{"compound": "bare monoclinic HfO2(001)", "system": "C atom (bonded to 3 H and C) of intact adsorbed EtOH, coverage 0.95 per nm²", "method": "r²SCAN ΔSCF on r²SCAN+rVV10 geometries", "remark": "its lab check passed, but had no case like this; the surface is metastable, as it has a lower form; at best metastable, as a reacted form is lower", "C 1s XPS peak position on a binding-energy scale zeroed at the adsorbate-free surface's vacuum level and calibrated with one measured line [eV]": 290.99}